Computed values

Formula & System & Functional & Remark & Cl-W bond distance [angstrom] & Height h above the top non-H atom of the adsorbate-free slab [angstrom] \\
\hline
bare Ir(111) & Cl atom (in Cl3W; bonded to W) of the adsorbed product of the step WCl4* → WCl3* + Cl* (earlier: WCl5 dissociates at its bond to Cl), coverage 0.98 per nm² & r2SCAN+rVV10 & the product may have lower forms & 2.35 & 4.4 \\